* ScZr2Ni2(100) slab in No. 127, 7.3 Å film: r²SCAN mean distance to the nearest neighbour 2.533 Å, distance between the film's outermost nuclei 5.543 Å, shortest distance between two atoms 2.444 Å
* InAlBSb3(010) slab in No. 44, 4.2 Å film: r²SCAN ionization energy 4.6 eV
* V2GaC in No. 194, point defect Sc_{Ga}, 1 in 8: SG4 density of states within about 0.4 eV of the Fermi level 0.614 states/eV per atom
* Hf5NbN6 in No. 155: WC density of states within about 0.4 eV of the Fermi level 0.289 states/eV per atom
* Sr2CN2F2(11-20) slab in No. 164, 10.0 Å film: GGA-PBEsol surface energy 0.6 J/m²
* Nb2V2CN3(11-20) slab in No. 156, 5.8 Å film: r²SCAN mean distance to the nearest neighbour 2.007 Å, distance between the film's outermost nuclei 4.433 Å, shortest distance between two atoms 1.916 Å
* Hf3Si2(101) slab in No. 127, 4.8 Å film: HSE06 work function 3.7 eV
* Rb2NaRuF6 in Fm-3m, neutral Cu interstitial, 30-atom cell: GGA-PBEsol density of states within about 0.4 eV of the Fermi level 0.468 states/eV per atom, spin polarisation near the Fermi level -57.48 %, net spin moment of the cell 2 μB, largest spin moment on one atom 0.513 μB
* hexagonal CrSi2, point defect Ca_{Cr}, 1 in 9: HSE06 (remark: doubtful: the moment doesn't fit the electron count, so bands are partly filled on this k-mesh) calculated gap between filled and empty levels 0.000 eV, net spin moment of the cell 1.75 μB, largest spin moment on one atom 0.928 μB
* karelianite (V2O3), point defect Ti_{V}, 1 in 16: GGA-PBEsol density of states within about 0.4 eV of the Fermi level 0.517 states/eV per atom, spin polarisation near the Fermi level 28.27 %, net spin moment of the cell 16.75 μB, largest spin moment on one atom 0.986 μB
* NiCu6Al in No. 123, point defect Pt_{Cu} (next to 2 Al, 8 Cu and 2 Ni), 1 in 24: SG4 density of states within about 0.4 eV of the Fermi level 0.385 states/eV per atom
* Hf4Ti2SiGe3 in Amm2: HSE06 calculated band gap 0.0 eV
* Zr4S7Se in No. 8, two-dimensional (2D) nanosheet, 3 layers: HSE06+D3 mean distance to the nearest neighbour 2.564 Å, height between the outermost atoms 15.28 Å, mean spacing of the layers 6.103 Å
* Ba4Ag2Ga in No. 166, point defect Cd_{Ag}, 1 in 8: r²SCAN+SOC (remark: doubtful: it includes the strain energy of another functional's geometry) substitution energy -0.2 eV
* HfTiSnS6 in Cm, sheet, 3 layers: HSE06+D3(BJ) (remark: doubtful) electron affinity 5.6 eV
* Y5AuSe4 in I4/m, (100) surface, 9.0 Å film: GGA-PBEsol work function 2.9 eV
* NbRhCoGa in No. 119, point defect Co_{Nb}^×, 32-atom cell, from the pure elements: r²SCAN formation energy 1.6 eV
* CsRb3Pd2H8 in No. 81: r²SCAN shear modulus (Hill average) 5.96 GPa, Young's modulus (Hill average) 15.65 GPa, energy of mixing from Cs2PdH4 and Rb2PdH4 in the P42/mnm structure 3.088 meV/atom, Poisson's ratio (Hill average) 0.313, longitudinal speed of sound in a polycrystal 2.574 km/s, transverse speed of sound in a polycrystal 1.343 km/s
* D022 VAl3 in I4/mmm, Hf substituting for Al (site 2 of 2), 1 in 27: r²SCAN substitution energy 1.5 eV
* YbHg in Pm-3m, (110) surface, 15.6 Å film: r²SCAN work function 3.3 eV
* PdAuIn2(110) slab in No. 225, 11.7 Å film: r²SCAN surface energy 0.5 J/m²
* Mg2Cd4SSe5 in No. 1: r²SCAN calculated band gap 1.9 eV
* MoZnInF6 in P312, (11-20) surface, 8.2 Å film: GGA-PBEsol magnetic moment 0.3 μB per atom
* beta-MoSi2 in P6222, In substituting for Mo, 1 in 9: r²SCAN lattice constant a 4.651 Å, lattice constant c 6.611 Å, mean distance from the doped site to its 10 nearest neighbours 2.735 Å, change in volume per atom 3.543 %